U3Np2PuN6 [C2/m], 237Np Mössbauer spectrum; r2SCAN; Np Mössbauer isomer shift with respect to NpAl2 2 mm/s
orthorhombic Mg3Pt4Ge4 [Immm]; r2SCAN; real dielectric function ε1(633 nm) -4.0; optical dielectric constant (imaginary part, 633 nm) 19